Calculated properties

* Mg3In2Sn in Cmmm: r²SCAN density of states at the Fermi level 0.36 per eV per atom
* Zr6CuAg in I4/mmm: r²SCAN density of states at the Fermi level 0.61 per eV per atom